Relaxed structures from a DFT study of interstitial N near the interface of HfO2/SiO2 on Si(001) (model 2)

They can include metastable forms and reference structures, such as a clean host or a free molecule. Learned potentials proposed many of the starting structures, and made any amorphous part.

A periodic cell (H4Hf33NO130Si122, charge -1), relaxed in r2SCAN:
290
Lattice="10.8885 0 0 0 10.8885 0 -0.2638 -0.329 39.0348" pbc="T T T"
O 7.923 7.943 0.227
O 2.714 8.056 0.293
O 2.649 2.531 0.385
Si 7.334 1.597 0.636
Si 1.623 6.879 0.612
Si 8.993 9.139 0.565
Si 8.951 3.41 0.717
Si 6.802 6.844 0.693
Si 1.552 1.384 0.761
Si 3.723 3.683 0.799
Si 3.824 9.172 0.758
Si 10.751 8.002 1.752
Si 5.445 2.498 1.858
Si 8.004 5.205 1.915
Si 10.747 2.509 1.964
Si 8.072 10.733 2.048
Si 2.598 5.289 2.071
Si 5.345 8.01 2.097
Si 2.655 10.703 2.07
Si 9.436 6.612 3.208
Si 4.077 1.187 3.327
Si 1.185 3.921 3.347
Si 6.673 3.89 3.331
Si 1.195 9.314 3.279
Si 9.496 1.127 3.396
Si 3.997 6.605 3.412
Si 6.678 9.414 3.409
Si 2.642 2.557 4.642
Si 8.092 7.982 4.636
Si 8.076 2.53 4.671
Si 5.345 5.23 4.735
Si 10.741 5.292 4.686
Si 2.581 7.984 4.674
Si 10.82 10.659 4.737
Si 5.33 10.735 4.775
Si 1.306 1.175 6.027
Si 9.407 3.907 6.046
Si 1.242 6.626 6.046
Si 6.727 6.625 6.027
Si 6.723 1.203 6.077
Si 3.967 3.894 6.077
Si 3.94 9.342 6.059
Si 9.426 9.319 6.066
Si 10.809 2.538 7.37
Si 5.36 2.555 7.43
Si 2.606 5.277 7.412
Si 8.06 5.27 7.41
Si 5.335 7.973 7.383
Si 10.791 7.972 7.425
Si 2.617 10.712 7.43
Si 8.066 10.704 7.413
Si 9.441 1.191 8.748
Si 4.001 1.177 8.761
Si 1.255 3.904 8.758
Si 6.713 3.931 8.796
Si 3.976 6.633 8.78
Si 9.422 6.617 8.773
Si 1.251 9.344 8.785
Si 6.697 9.327 8.752
Si 2.647 2.556 10.091
Si 8.123 2.582 10.131
Si 10.768 5.25 10.123
Si 8.061 7.976 10.125
Si 5.348 10.693 10.104
Si 10.744 10.683 10.118
Si 5.339 5.284 10.15
Si 2.624 8.003 10.159
Si 1.252 1.18 11.376
Si 6.749 1.17 11.399
Si 3.998 3.895 11.494
Si 1.215 6.619 11.47
Si 6.716 6.636 11.515
Si 9.384 9.332 11.522
Si 4.006 9.372 11.519
Si 9.457 3.938 11.572
Si 0.008 2.516 12.818
Si 5.429 2.495 12.773
Si 2.59 5.27 12.801
Si 2.575 10.773 12.774
Si 8.038 5.293 12.943
Si 10.729 7.943 12.876
Si 5.408 8.036 12.885
Si 8.023 10.741 12.85
Si 9.478 1.185 14.128
Si 3.955 1.253 14.105
Si 3.989 6.628 14.11
Si 1.25 9.364 14.108
Si 1.356 3.849 14.24
Si 6.709 3.813 14.254
Si 6.653 9.485 14.334
Si 9.334 6.691 14.379
Si 4.943 4.901 15.334
Si 3.375 3.121 15.442
Si 10.53 4.928 15.397
Si 2.792 8.172 15.385
Si 10.64 10.543 15.453
Si 8.361 2.66 15.555
Si 4.864 10.547 15.56
Si 8.268 8.466 15.709
O 9.407 3.861 15.913
O 3.86 9.298 15.918
O 9.521 9.473 16.023
H 0.403 0.293 16.629
O 2.058 7.469 16.648
O 0.454 5.319 16.729
H 5.246 5.25 16.752
O 8.034 1.889 16.948
O 5.042 0.415 16.997
O 3.786 2.721 17.005
O 7.541 8.324 17.181
Si 1.18 6.467 17.549
Si 4.637 1.695 17.93
O -0.002 7.328 18.221
Si 7.598 1.462 18.459
O 2.152 5.631 18.541
O 7.543 10.714 18.499
O 6.076 2.079 18.61
Si 7.568 9.102 18.62
O 3.877 7.464 19.069
O 3.574 1.504 19.161
O 8.903 8.634 19.403
O 4.18 9.989 19.399
O 6.32 8.525 19.503
O 8.647 2.03 19.552
Si 10.335 7.901 19.622
Si 3.08 6.207 19.723
Si 4.747 8.561 19.882
Si 3.631 0.337 20.256
O 4.205 5.203 20.255
O 0.578 8.784 20.285
O 10.454 3.83 20.554
O 9.943 6.603 20.575
Si 9.65 2.421 20.817
O 6.809 5.801 20.795
O 2.02 6.583 20.912
O 2.219 -0.113 20.953
O 10.74 1.177 20.995
Si 5.429 5.14 21.317
O 4.25 8.391 21.428
O 4.586 0.696 21.49
O 5.567 3.586 21.689
Hf 1.942 8.525 21.746
O 6.987 10.458 21.689
Hf 0.263 5.252 21.84
Hf 8.275 6.696 21.76
Si 1.013 0.562 21.933
O 8.775 2.468 22.186
O 9.123 8.639 22.213
Si 5.712 0.219 22.506
O 6.842 7.972 22.66
Si 7.731 9.369 22.651
O 0.661 10.034 22.692
O 5.087 5.804 22.807
O 1.685 1.585 22.935
O 9.249 5.445 22.857
O 0.033 3.684 23.029
O 0.575 7.384 22.969
O 2.047 5.05 23.117
O 6.141 1.491 23.422
O 2.924 8.227 23.535
Hf 5.454 3.495 23.633
Hf 4.93 7.745 23.646
O 5.412 9.993 23.674
Hf 9.163 3.34 23.94
O 8.191 10.098 24.021
Hf 1.654 3.218 24.121
Hf 10.372 8.9 24.071
O 7.25 4.007 24.246
O 3.7 2.796 24.276
Hf 1.957 6.59 24.477
O 8.95 7.755 24.998
Hf 6.753 0.4 25.212
O -0.083 2.434 25.22
O 3.815 6.572 25.18
O 8.315 1.874 25.271
O 0.638 5.24 25.315
O 6.151 7.538 25.296
O 0.105 10.286 25.433
O 0.655 7.845 25.601
O 5.245 4.399 25.795
O 9.112 4.503 25.916
O 5.86 1.993 26.029
O 2.096 3.41 26.123
Hf 9.987 6.36 26.143
Hf 9.849 0.856 26.33
Hf 3.953 2.735 26.39
Hf 7.19 3.634 26.381
O 5.763 10.074 26.439
Hf 7.506 8.562 26.483
O 8.267 10.476 26.521
Hf 5.16 6.301 26.759
Hf 0.257 3.72 27.023
O 3.389 0.974 27.23
O 3.143 8.805 27.215
Hf 1.241 9.465 27.193
O 6.841 5.258 27.513
O 8.944 7.52 27.514
O 9.758 2.362 27.704
O 6.235 7.802 27.847
O 0.085 0.07 27.91
O -0.129 5.549 27.855
Hf 4.53 10.127 28.125
O 3.974 3.529 28.241
O 7.227 2.802 28.264
O 3.821 6.227 28.255
O 0.743 8.001 28.428
O 1.166 2.657 28.463
O 6.521 10.138 29.071
Hf 2.951 1.956 29.165
O 2.322 10.008 29.193
Hf 9.957 7.118 29.329
Hf 2.722 7.785 29.302
O 4.63 0.834 29.419
Hf 10.565 1.423 29.51
Hf 7.204 4.501 29.508
Hf 6.622 1.296 29.582
O 8.638 0.823 29.655
O 8.931 5.405 29.721
O 4.485 8.649 29.671
Hf 6.427 8.143 29.898
Hf 4.162 4.848 29.956
O 6.013 6.073 29.98
O 8.585 8.431 30.106
O 5.651 3.236 30.231
O 1.651 1.256 30.545
O 2.827 3.46 30.582
O 2.86 6.182 30.61
O 10.507 10.543 30.809
O 10.572 2.834 31.021
O -0.128 6.351 30.995
O 1.644 8.237 31.031
Hf 1.613 10.209 31.246
Hf 8.529 10.359 31.248
O 7.873 3.769 31.326
O 7.003 1.117 31.527
Hf 9.762 4.625 31.561
O 6.789 9.222 31.68
Hf 1.643 2.734 32.127
O 4.961 4.803 32.104
O 3.308 10.096 32.232
Hf 6.104 2.917 32.292
Hf 1.56 6.523 32.258
O 0.881 4.575 32.531
O 5.393 7.442 32.583
N 4.609 1.547 32.733
O 3.416 2.36 32.919
O 1.092 0.667 32.96
Si 4.729 6.044 33.148
Si 6.211 8.736 33.127
O 8.865 10.36 33.228
Si 4.139 0.012 33.344
O 9.048 5.259 33.293
O 3.177 6.289 33.408
O 0.567 7.606 33.59
O 5.36 9.927 33.811
O 7.444 8.402 34.138
O 6.522 3.36 34.171
Si 1.641 0.88 34.466
O 1.426 2.547 34.521
O 5.578 5.806 34.497
O 3.132 0.287 34.63
Si 8.562 9.529 34.581
Si 9.214 5.127 34.877
Si 0.022 7.638 35.087
O 10.097 3.791 35.196
Si 6.361 4.576 35.188
O 9.918 8.915 35.24
O 10.005 6.371 35.513
Si 0.72 3.51 35.649
O 0.755 0.329 35.713
O 7.824 5.037 35.693
O 1.581 4.844 35.837
O 7.885 10.37 35.821
O 1.305 7.519 36.118
O 5.457 4.264 36.5
Si 1.885 6.142 36.759
O 0.69 2.613 37.003
O 3.502 6.168 36.971
Si 0.219 1.059 37.053
O 9.504 1.027 37.161
Si 8.322 -0.068 37.299
Si 4.645 5.165 37.548
O 7.089 0.627 38.131
O 1.105 5.88 38.184
O 8.944 9.586 38.181
O 0.828 0.37 38.387
H 9.063 3.478 38.371
O 5.708 6.032 38.419
O 3.908 4.075 38.472
H 4.188 9.441 38.587

A periodic cell (H4Hf33NO130Si122, charge -1), relaxed in r2SCAN:
290
Lattice="10.8885 0 0 0 10.8885 0 -0.2638 -0.329 39.0348" pbc="T T T"
O 7.933 7.957 0.222
O 2.715 8.066 0.294
O 2.656 2.546 0.375
Si 7.338 1.606 0.634
Si 1.629 6.886 0.62
Si 9.002 9.152 0.565
Si 1.559 1.398 0.75
Si 8.956 3.42 0.715
Si 6.812 6.854 0.681
Si 3.728 3.698 0.797
Si 3.828 9.181 0.753
Si 10.756 8.012 1.753
Si 5.449 2.51 1.854
Si 8.01 5.216 1.911
Si 10.754 2.519 1.959
Si 8.077 10.744 2.047
Si 2.603 5.296 2.077
Si 5.352 8.016 2.088
Si 2.659 10.716 2.061
Si 9.441 6.622 3.207
Si 4.081 1.198 3.321
Si 1.188 3.928 3.347
Si 6.678 3.9 3.327
Si 1.202 9.326 3.276
Si 9.502 1.136 3.393
Si 4.005 6.615 3.41
Si 6.683 9.421 3.404
Si 2.647 2.566 4.64
Si 8.097 7.991 4.635
Si 8.082 2.54 4.667
Si 5.351 5.239 4.733
Si 10.745 5.301 4.684
Si 2.588 7.995 4.671
Si 10.826 10.669 4.734
Si 5.334 10.744 4.769
Si 1.312 1.184 6.026
Si 9.412 3.916 6.045
Si 1.248 6.636 6.042
Si 6.732 6.634 6.026
Si 6.728 1.212 6.072
Si 3.972 3.903 6.074
Si 9.432 9.328 6.063
Si 3.946 9.351 6.057
Si 10.814 2.547 7.368
Si 5.366 2.563 7.427
Si 2.611 5.285 7.409
Si 8.065 5.279 7.409
Si 5.34 7.982 7.381
Si 10.796 7.98 7.422
Si 2.622 10.72 7.428
Si 8.071 10.714 7.409
Si 9.446 1.2 8.746
Si 4.006 1.186 8.759
Si 1.26 3.913 8.756
Si 6.718 3.939 8.794
Si 3.981 6.642 8.777
Si 9.428 6.625 8.771
Si 6.702 9.336 8.75
Si 1.256 9.352 8.783
Si 2.652 2.564 10.089
Si 8.127 2.59 10.129
Si 5.344 5.291 10.148
Si 10.773 5.258 10.121
Si 8.066 7.985 10.124
Si 5.353 10.701 10.103
Si 10.749 10.691 10.116
Si 2.629 8.011 10.157
Si 1.257 1.187 11.373
Si 6.754 1.178 11.398
Si 4.004 3.903 11.492
Si 1.22 6.627 11.469
Si 6.721 6.643 11.513
Si 9.39 9.34 11.52
Si 4.011 9.379 11.518
Si 9.462 3.946 11.57
Si 2.58 -0.108 12.772
Si 0.012 2.522 12.815
Si 5.434 2.503 12.772
Si 2.595 5.277 12.8
Si 8.028 10.748 12.849
Si 8.042 5.3 12.941
Si 5.412 8.042 12.884
Si 10.734 7.95 12.874
Si 9.483 1.192 14.127
Si 3.96 1.261 14.104
Si 3.993 6.634 14.11
Si 1.255 9.37 14.106
Si 1.361 3.854 14.237
Si 6.714 3.82 14.254
Si 6.658 9.492 14.332
Si 9.339 6.698 14.377
Si 4.947 4.907 15.335
Si 3.379 3.127 15.443
Si 10.536 4.934 15.393
Si 2.797 8.18 15.385
Si 10.645 10.549 15.451
Si 8.366 2.667 15.556
Si 4.869 10.554 15.558
Si 8.273 8.473 15.708
O 9.413 3.869 15.914
O 3.866 9.305 15.914
O 9.525 9.479 16.021
H 0.408 0.299 16.628
O 0.469 5.325 16.719
O 2.064 7.482 16.652
H 5.251 5.256 16.752
O 8.039 1.895 16.948
O 5.045 0.421 16.997
O 3.786 2.725 17.007
O 7.545 8.33 17.179
Si 1.186 6.473 17.547
Si 4.64 1.699 17.931
O -0.002 7.328 18.215
Si 7.601 1.467 18.459
O 2.157 5.637 18.539
O 7.543 10.719 18.498
O 6.079 2.086 18.608
Si 7.574 9.107 18.619
O 3.887 7.463 19.072
O 3.58 1.504 19.163
O 8.913 8.644 19.396
O 4.191 9.99 19.402
O 6.33 8.526 19.504
O 8.648 2.034 19.553
Si 10.339 7.902 19.618
Si 3.085 6.208 19.723
Si 4.756 8.561 19.886
Si 3.637 0.337 20.258
O 4.205 5.198 20.254
O 0.586 8.781 20.281
O 10.459 3.829 20.556
O 9.944 6.603 20.569
Si 9.655 2.42 20.818
O 6.809 5.804 20.785
O 2.025 6.583 20.913
O 2.224 -0.115 20.952
O 10.743 1.174 20.99
Si 5.434 5.138 21.312
O 4.258 8.391 21.431
O 4.587 0.697 21.496
O 5.58 3.585 21.685
Hf 1.945 8.523 21.747
O 6.989 10.457 21.687
Hf 0.264 5.253 21.841
Hf 8.276 6.694 21.754
Si 1.014 0.558 21.929
O 8.783 2.464 22.189
O 9.125 8.634 22.207
Si 5.717 0.22 22.51
Si 7.735 9.368 22.647
O 6.847 7.97 22.661
O 0.661 10.03 22.688
O 5.095 5.8 22.804
O 1.683 1.582 22.932
O 9.25 5.446 22.851
O 0.036 3.689 23.033
O 0.577 7.38 22.967
O 2.051 5.049 23.116
O 6.149 1.491 23.425
O 2.928 8.227 23.535
Hf 5.461 3.501 23.63
Hf 4.935 7.741 23.649
O 5.423 9.992 23.677
Hf 9.169 3.335 23.945
O 8.208 10.098 24.011
Hf 1.659 3.214 24.117
Hf 10.366 8.898 24.067
O 7.259 4.001 24.249
O 3.708 2.788 24.264
Hf 1.96 6.587 24.475
O 8.956 7.755 25.014
Hf 6.766 0.397 25.211
O -0.076 2.432 25.222
O 3.82 6.569 25.173
O 8.326 1.868 25.272
O 0.645 5.243 25.324
O 6.157 7.533 25.3
O 0.107 10.286 25.422
O 0.659 7.849 25.597
O 5.248 4.391 25.779
O 9.117 4.503 25.923
O 5.875 1.983 26.043
O 2.104 3.405 26.116
Hf 9.993 6.356 26.16
Hf 9.857 0.853 26.334
Hf 3.962 2.724 26.375
Hf 7.194 3.636 26.389
O 5.775 10.066 26.435
Hf 7.508 8.553 26.499
O 8.277 10.467 26.518
Hf 5.161 6.294 26.758
Hf 0.272 3.711 27.028
O 3.394 0.967 27.224
O 3.138 8.808 27.212
Hf 1.233 9.448 27.162
O 6.825 5.25 27.515
O 8.936 7.499 27.535
O 9.778 2.352 27.71
O 0.098 0.053 27.907
O -0.12 5.533 27.867
O 6.218 7.801 27.851
Hf 4.549 10.104 28.118
O 3.976 3.533 28.218
O 3.806 6.234 28.241
O 7.25 2.803 28.272
O 0.732 7.993 28.4
O 1.186 2.633 28.459
O 6.545 10.113 29.068
Hf 2.985 1.952 29.151
O 2.336 9.989 29.22
Hf 2.708 7.792 29.292
O 4.654 0.811 29.392
Hf 9.965 7.101 29.35
Hf 10.594 1.407 29.511
Hf 7.191 4.479 29.538
O 8.669 0.798 29.636
Hf 6.648 1.279 29.568
O 8.92 5.384 29.72
O 4.487 8.638 29.678
Hf 4.156 4.872 29.934
Hf 6.43 8.135 29.911
O 6.004 6.069 29.963
O 8.599 8.417 30.131
O 5.61 3.202 30.215
O 1.709 1.245 30.553
O 2.822 3.476 30.558
O 2.854 6.198 30.602
O 10.528 10.559 30.846
O 10.611 2.807 31.036
O -0.133 6.282 30.996
O 1.549 8.216 30.987
Hf 1.623 10.188 31.238
O 7.826 3.753 31.341
Hf 8.53 10.367 31.259
O 7.02 1.1 31.498
Hf 9.732 4.572 31.553
O 6.793 9.233 31.691
O 4.922 4.825 32.048
Hf 1.707 2.749 32.113
Hf 5.896 2.835 32.286
Hf 1.547 6.516 32.252
O 3.195 9.863 32.392
O 0.923 4.546 32.537
O 5.436 7.418 32.544
N 4.571 1.32 32.59
O 3.653 2.453 32.862
O 1.192 0.741 32.955
Si 4.728 6.043 33.113
Si 6.23 8.707 33.128
O 8.879 10.359 33.24
O 9.064 5.25 33.28
Si 4.083 -0.123 33.377
O 3.184 6.323 33.392
O 0.528 7.547 33.601
O 5.34 9.846 33.846
O 7.466 8.386 34.138
O 6.388 3.266 34.153
O 5.592 5.77 34.449
Si 1.676 0.91 34.488
O 1.55 2.58 34.535
Si 8.57 9.523 34.587
O 3.158 0.306 34.675
Si 9.219 5.087 34.859
O 10.152 3.774 35.142
Si 6.326 4.513 35.147
Si -0.007 7.605 35.099
O 9.918 8.902 35.252
O 9.96 6.345 35.535
Si 0.768 3.525 35.634
O 7.816 4.907 35.636
O 0.737 0.366 35.691
O 1.604 4.868 35.838
O 7.889 10.366 35.824
O 1.28 7.517 36.129
O 5.433 4.269 36.482
Si 1.894 6.16 36.77
Si 0.214 1.086 37.045
O 0.702 2.633 36.991
O 3.511 6.2 36.977
O 9.5 1.047 37.155
Si 8.326 -0.058 37.298
Si 4.652 5.183 37.539
O 7.091 0.634 38.13
O 1.118 5.88 38.193
O 8.958 9.604 38.185
O 0.832 0.391 38.372
H 9.068 3.489 38.369
O 5.734 6.038 38.399
O 3.913 4.106 38.478
H 4.19 9.445 38.579

A periodic cell (H4Hf33NO130Si122, charge -1), relaxed in r2SCAN:
290
Lattice="10.8885 0 0 0 10.8885 0 -0.2638 -0.329 39.0348" pbc="T T T"
O 2.709 8.029 0.245
O 7.901 7.951 0.178
O 2.629 2.541 0.398
Si 8.986 9.136 0.52
Si 7.359 1.605 0.601
Si 1.612 6.856 0.559
Si 6.776 6.853 0.645
Si 8.962 3.419 0.705
Si 3.802 9.16 0.724
Si 1.536 1.394 0.776
Si 3.717 3.675 0.815
Si 10.743 7.991 1.71
Si 5.452 2.484 1.836
Si 7.988 5.215 1.877
Si 10.738 2.517 1.975
Si 8.073 10.73 2.013
Si 2.585 5.292 2.058
Si 5.333 8.014 2.07
Si 2.645 10.692 2.051
Si 9.427 6.612 3.178
Si 4.077 1.175 3.305
Si 1.181 3.926 3.345
Si 6.671 3.889 3.304
Si 1.183 9.303 3.254
Si 9.483 1.12 3.383
Si 3.989 6.609 3.392
Si 6.674 9.416 3.38
Si 2.644 2.553 4.624
Si 8.088 7.983 4.612
Si 8.069 2.531 4.655
Si 5.34 5.229 4.71
Si 10.73 5.298 4.671
Si 2.574 7.985 4.658
Si 10.815 10.653 4.718
Si 5.33 10.732 4.759
Si 1.304 1.171 6.008
Si 9.403 3.906 6.031
Si 1.236 6.628 6.032
Si 6.723 6.624 6.005
Si 3.938 9.34 6.044
Si 9.422 9.317 6.049
Si 6.719 1.204 6.063
Si 3.966 3.893 6.059
Si 10.809 2.537 7.354
Si 5.359 2.556 7.418
Si 2.605 5.276 7.396
Si 8.057 5.271 7.394
Si 5.334 7.971 7.367
Si 10.788 7.974 7.413
Si 2.616 10.712 7.416
Si 8.065 10.706 7.398
Si 3.999 1.179 8.749
Si 9.442 1.192 8.736
Si 1.255 3.903 8.744
Si 6.696 9.327 8.739
Si 6.713 3.932 8.785
Si 3.975 6.632 8.767
Si 9.421 6.617 8.761
Si 1.251 9.346 8.774
Si 2.648 2.558 10.083
Si 8.125 2.583 10.12
Si 5.34 5.285 10.141
Si 10.769 5.25 10.11
Si 2.626 8.004 10.148
Si 8.061 7.978 10.115
Si 5.35 10.694 10.093
Si 10.746 10.687 10.11
Si 1.254 1.184 11.37
Si 6.751 1.171 11.391
Si 4.002 3.896 11.487
Si 1.217 6.619 11.46
Si 6.719 6.637 11.508
Si 9.386 9.334 11.513
Si 4.009 9.373 11.509
Si 9.461 3.94 11.564
Si 0.012 2.521 12.814
Si 5.435 2.498 12.768
Si 2.594 5.272 12.794
Si 8.026 10.743 12.845
Si 2.581 10.776 12.767
Si 8.044 5.295 12.938
Si 10.733 7.945 12.867
Si 5.412 8.039 12.879
Si 9.482 1.188 14.124
Si 3.961 1.255 14.102
Si 3.993 6.631 14.103
Si 1.256 9.365 14.099
Si 1.363 3.853 14.239
Si 6.718 3.814 14.252
Si 6.659 9.487 14.332
Si 9.342 6.694 14.376
Si 4.95 4.905 15.327
Si 3.384 3.122 15.439
Si 10.542 4.936 15.4
Si 2.799 8.176 15.38
Si 10.648 10.546 15.444
Si 8.372 2.664 15.558
Si 4.871 10.551 15.559
Si 8.276 8.47 15.71
O 9.418 3.867 15.912
O 3.865 9.303 15.914
O 9.53 9.476 16.019
H 0.414 0.296 16.619
O 2.064 7.477 16.646
O 0.461 5.328 16.736
H 5.253 5.256 16.744
O 5.051 0.415 17
O 8.057 1.899 16.958
O 3.801 2.722 17.003
O 7.557 8.333 17.188
Si 1.198 6.471 17.554
Si 4.652 1.699 17.931
O 0.024 7.33 18.243
Si 7.616 1.47 18.468
O 2.184 5.641 18.539
O 7.563 10.722 18.508
O 6.091 2.083 18.61
Si 7.589 9.11 18.627
O 3.894 7.489 19.074
O 3.593 1.518 19.167
O 8.925 8.643 19.41
O 4.206 10.01 19.426
O 6.343 8.539 19.517
O 8.66 2.037 19.569
Si 10.356 7.912 19.638
Si 3.107 6.223 19.723
Si 4.769 8.576 19.894
Si 3.652 0.363 20.274
O 4.243 5.229 20.255
O 0.594 8.805 20.3
O 10.468 3.835 20.578
O 9.963 6.621 20.6
Si 9.66 2.427 20.838
O 6.844 5.81 20.828
O 2.045 6.594 20.913
O 2.242 -0.087 20.975
O -0.136 1.185 21.026
Si 5.456 5.15 21.328
O 4.273 8.395 21.44
O 4.607 0.732 21.506
O 5.569 3.598 21.715
Hf 1.962 8.534 21.75
O 7.011 10.51 21.735
Hf 8.301 6.726 21.79
Hf 0.28 5.256 21.858
Si 1.035 0.582 21.96
O 8.782 2.48 22.206
O 9.147 8.679 22.245
Si 5.719 0.257 22.54
O 6.857 8.007 22.658
Si 7.751 9.402 22.68
O 0.694 10.051 22.721
O 5.104 5.812 22.82
O 9.263 5.462 22.884
O 1.694 1.612 22.965
O 0.602 7.389 22.962
O 0.039 3.701 23.063
O 2.066 5.048 23.121
O 6.112 1.524 23.484
O 2.942 8.244 23.544
Hf 4.948 7.769 23.641
Hf 5.426 3.549 23.663
O 5.404 10.014 23.687
Hf 9.164 3.358 23.96
Hf 10.429 8.912 24.102
O 8.171 10.105 24.076
Hf 1.656 3.235 24.17
O 3.704 2.81 24.344
O 7.237 4.015 24.279
Hf 1.985 6.597 24.474
O 8.978 7.761 24.969
Hf 6.735 0.414 25.249
O -0.09 2.447 25.248
O 3.848 6.576 25.169
O 8.303 1.896 25.299
O 0.696 5.219 25.337
O 6.186 7.527 25.274
O 0.136 10.305 25.5
O 0.673 7.83 25.567
O 5.247 4.363 25.855
O 9.137 4.52 25.925
Hf 10.023 6.371 26.109
O 5.872 1.955 26.182
O 2.084 3.362 26.19
Hf 9.838 0.88 26.35
Hf 7.204 3.628 26.409
O 5.76 10.031 26.432
Hf 3.928 2.656 26.474
Hf 7.526 8.567 26.451
O 8.256 10.496 26.556
Hf 5.204 6.278 26.733
O 3.296 0.854 27.121
Hf 0.279 3.74 27.077
O 3.155 8.728 27.305
Hf 1.338 9.657 27.282
O 6.882 5.267 27.522
O 8.969 7.527 27.461
O 9.766 2.406 27.721
O 6.264 7.787 27.832
O -0.072 5.617 27.858
O 0.038 0.143 27.955
Hf 4.55 10.102 28.124
O 3.855 6.102 28.2
O 7.28 2.847 28.311
O 3.866 3.369 28.35
O 0.793 8.154 28.485
O 1.159 2.687 28.589
O 6.473 10.11 29.11
O 2.37 10.406 29.087
Hf 2.765 7.605 29.183
O 4.682 0.905 29.273
Hf 2.823 1.692 29.254
Hf 9.96 7.18 29.271
Hf 7.207 4.535 29.536
O 8.619 0.785 29.589
Hf 6.631 1.321 29.552
Hf 10.499 1.448 29.552
O 4.429 8.594 29.648
O 8.933 5.458 29.717
Hf 6.398 8.107 29.876
Hf 4.123 4.677 29.971
O 5.916 6.017 29.972
O 8.539 8.437 29.998
O 5.712 3.196 30.277
O 2.671 5.961 30.434
O 1.431 1.272 30.738
O 2.984 3.187 30.814
O 10.489 10.484 30.751
O 10.644 6.598 31.045
O 1.921 8.271 30.976
O 10.438 2.938 31.069
Hf 8.519 10.329 31.189
O 7.84 3.929 31.421
Hf 1.6 10.187 31.358
O 7.057 1.146 31.483
Hf 9.702 4.8 31.618
O 6.837 9.161 31.632
O 3.481 10.595 31.91
Hf 1.433 2.888 32.071
O 4.895 4.707 32.141
Hf 1.539 6.65 32.187
Hf 6.179 2.899 32.348
O 0.857 4.744 32.366
O 5.557 7.311 32.522
O 4.894 1.57 33.055
Si 4.713 6.019 33.1
Si 6.296 8.651 33.077
Si 4.306 0.088 33.248
O 3.189 6.437 33.242
O 8.816 10.401 33.172
O 1.038 10.496 33.224
O 9.119 5.299 33.433
O 0.516 7.541 33.599
O 5.379 9.82 33.658
N 1.873 2.135 33.971
O 7.527 8.375 34.103
O 0.486 2.737 34.181
O 6.653 3.484 34.179
Si 1.755 0.444 34.398
O 3.304 0.032 34.537
O 5.353 5.771 34.543
Si 8.585 9.573 34.538
Si 9.086 5.321 35.037
Si 0.014 7.718 35.098
Si 6.294 4.648 35.209
O 9.983 9.053 35.186
Si 0.448 3.579 35.623
O 9.903 6.566 35.623
O 9.792 3.992 35.656
O 1.437 4.852 35.711
O 7.632 5.382 35.717
O 0.969 0.203 35.791
O 7.862 10.368 35.781
O 1.318 7.528 36.094
O 5.446 4.209 36.519
Si 1.833 6.102 36.688
O 0.761 2.572 36.845
O 3.447 6.072 36.893
Si 0.306 1.022 36.995
O 9.582 0.981 37.02
Si 8.365 -0.061 37.239
Si 4.609 5.134 37.533
O 7.161 0.67 38.085
O 1.082 5.847 38.133
O 8.957 9.59 38.142
O 0.812 0.402 38.401
H 9.097 3.458 38.356
O 5.648 6.053 38.384
O 3.893 4.067 38.488
H 4.167 9.434 38.557
